Simulation summary

At the DFT-PBEsol level, Ge1 Hf1 Pd1 (#187) shows a density of states within about 0.2 eV of the Fermi level of 0.369 states/eV per atom, a mean Fermi velocity of 5.708 10⁵ m/s, a shear modulus (Hill average) of 72.25 GPa, a Young's modulus (Hill average) of 189.3 GPa, an elastic constant C11 of 292.4 GPa and an elastic constant C12 of 143.6 GPa.
At the OFR2 level, cubic perovskite BaMoO3 shows a density of states within about 0.2 eV of the Fermi level of 0.378 states/eV per atom.
According to LDA (VWN), Al3 Ga2 Zr1 (#115) has a density of states within about 0.2 eV of the Fermi level of 0.395 states/eV per atom.
According to DFT-r2SCAN, Nb2VRh (P4/mmm) (+4.5% biaxial strain in the (001) plane, other dimensions held) has a density of states within about 0.2 eV of the Fermi level of 0.921 states/eV per atom, a mean Fermi velocity of 3.004 10⁵ m/s, an energy relative to the unstrained cell of 84.76 meV/atom and a mean in-plane stress, positive in tension of 17.32 GPa.
According to PBEsol+SOC, Mn4 Pd1 (#139) (remark: not the ground state) has a density of states within about 0.2 eV of the Fermi level of 1.343 states/eV per atom, a largest spin moment on one atom of 1.407 μB and a largest orbital moment on one atom, in size of 0.021 μB.
At the DFT-PBEsol level, D019 WCo3 (#194) (-1% biaxial strain in the (0001) plane) shows a density of states within about 0.2 eV of the Fermi level of 0.780 states/eV per atom, a spin polarisation near the Fermi level of 0.03 %, a largest spin moment on one atom of 0.289 μB, an energy relative to the unstrained cell of 4.666 meV/atom and a mean in-plane stress, positive in tension of -6.787 GPa.
At the DFT-HSE06 level, Au1 Pd1 Sc1 Sn1 (#216) (on the lattice of ScPdCuSn) shows a density of states within about 0.2 eV of the Fermi level of 0.269 states/eV per atom and a mean Fermi velocity of 7.906 10⁵ m/s.
At the WC level, YLiAu4 (R3m) shows a density of states within about 0.2 eV of the Fermi level of 0.515 states/eV per atom.